Calculated properties

Task: estimate the HSE06 result for a neutral Se vacancy in Sn$_{3}$As$_{2}$Se$_{6}$ [P$\bar{3}$] (33-atom cell).
Answer: calculated largest energy gap near the Fermi level 1.250 eV and calculated energy gap between occupied and unoccupied states 1.250 eV

Task: estimate the LDA result for Cd$_{8}$SeTe$_{7}$ [P3m1].
Answer: calculated largest energy gap near the Fermi level 0.280 eV and calculated energy gap between occupied and unoccupied states 0.280 eV